{"compound": "Cmcm titanium disilicide (021) on an Immm RbO(011) substrate", "method": "r2SCAN+rVV10", "shortest nearest-neighbor distance across the interface [Å]": 3.53, "interface dipole potential [eV]": 3.04}
{"compound": "P6₃/mmc Mo₂GaC(0001) on a P4̄m2 Si₃Ge(112) [diamond structure (110)] substrate", "method": "r2SCAN+rVV10", "shortest nearest-neighbor distance across the interface [Å]": 2.46, "interface dipole potential [eV]": -0.04}
{"compound": "Fm-3m Pb(100) on P42/mmc PtS(101)", "method": "r2SCAN+rVV10", "shortest nearest-neighbor distance across the interface [Å]": 2.84, "interface dipole potential [eV]": -1.41}
{"compound": "Pa3̄ palladium diantimonide (100) on a Fm3̄m magnesium oxide (100) substrate", "method": "r2SCAN+rVV10", "shortest nearest-neighbor distance across the interface [Å]": 3.12, "interface dipole potential [eV]": 0.24}